Within PBEsol, the (1 0 0) surface plane of Zn5S2Se2Te (#44) (6.0 Å thick film) is found to have a mean distance to the nearest neighbour of 2.354 Å, a distance between the film's outermost nuclei of 4.677 Å and a shortest distance between two atoms of 2.283 Å.

Within PBEsol, the (0 0 1) surface plane of MnFe2Ni3 (#10) (12.2 Å thick film) is found to have a mean distance to the nearest neighbour of 2.434 Å, a distance between the film's outermost nuclei of 10.25 Å and a shortest distance between two atoms of 2.419 Å.

Within PBE+D3(BJ), a nanosheet of TiSnSSe3 (#6) (1L) is found to have a mean distance to the nearest neighbour of 2.540 Å, a height between the outermost atoms of 3.174 Å, a lattice constant a of 3.571 Å and a lattice constant b of 6.518 Å.

Within r2SCAN, the (110) surface of SnSSe (Imma) (5.3 Å film) is found to have a mean distance to the nearest neighbour of 2.521 Å, a distance between the film's outermost nuclei of 3.255 Å and a shortest distance between two atoms of 2.468 Å.

The (11-20) surface of delta-WN (P-6m2) (7.2 Å film) was studied in PBE, where its mean distance to the nearest neighbour equals 2.139 Å, its distance between the film's outermost nuclei equals 5.599 Å and its shortest distance between two atoms equals 2.104 Å.

The (1 1 0) surface plane of silver indium telluride (#122) (6.8 Å thick film) was studied in r2SCAN, where its mean distance to the nearest neighbour equals 2.750 Å, its distance between the film's outermost nuclei equals 5.324 Å and its shortest distance between two atoms equals 2.714 Å.

Within PBEsol, the (1 0 0) surface plane of CuBiOTe (#129) (4.0 Å thick film) is found to have a mean distance to the nearest neighbour of 2.263 Å, a distance between the film's outermost nuclei of 2.443 Å and a shortest distance between two atoms of 2.107 Å.

A sheet of TiOCl (Pmmn) (1 layer) was studied in r²SCAN+D3(BJ), where its mean distance to the nearest neighbour equals 2.123 Å, its height between the outermost atoms equals 5.027 Å, its lattice constant a equals 3.228 Å and its lattice constant b equals 3.959 Å.

The (0 1 0) surface plane of RbAuBr3 (#12) (7.5 Å thick film) was studied in PBE, where its mean distance to the nearest neighbour equals 2.678 Å, its distance between the film's outermost nuclei equals 6.779 Å and its shortest distance between two atoms equals 2.446 Å.

Within PBEsol, the (11-20) surface plane of titania (#180) (6.7 Å thick film) is found to have a mean distance to the nearest neighbour of 1.810 Å, a distance between the film's outermost nuclei of 4.420 Å and a shortest distance between two atoms of 1.801 Å.

A (11-20) thin film of aluminum (≈10 Å thick, Al → Sc substitution at the outermost Al sites) was studied in PBE, where its mean distance to the nearest neighbour equals 2.782 Å, its height between the outermost atoms equals 8.798 Å and its distance from a replaced site to the nearest atom of the rest of the film equals 2.791 Å.

Within PBE, the (110) surface of rock-salt ZnO (Fm-3m) (6.1 Å film) is found to have a mean distance to the nearest neighbour of 2.020 Å, a distance between the film's outermost nuclei of 4.492 Å and a shortest distance between two atoms of 2.017 Å.

The (0 0 1) surface plane of Pd4Se (#114) (5.6 Å thick film) was studied in r2SCAN, where its mean distance to the nearest neighbour equals 2.403 Å, its distance between the film's outermost nuclei equals 5.268 Å and its shortest distance between two atoms equals 2.378 Å.

The (0 1 0) surface plane of HfVSi4 (#38) (7.1 Å thick film) was studied in PBE, where its mean distance to the nearest neighbour equals 2.481 Å, its distance between the film's outermost nuclei equals 6.032 Å and its shortest distance between two atoms equals 2.364 Å.

The (11-20) surface plane of alpha-titanium (#194) (7.2 Å thick film) was studied in PBEsol, where its mean distance to the nearest neighbour equals 2.715 Å, its distance between the film's outermost nuclei equals 5.569 Å and its shortest distance between two atoms equals 2.696 Å.

The (1 0 0) surface plane of ε-AuSn2 (3.5 Å thick film) was studied in PBEsol, where its mean distance to the nearest neighbour equals 2.679 Å, its distance between the film's outermost nuclei equals 2.211 Å and its shortest distance between two atoms equals 2.625 Å.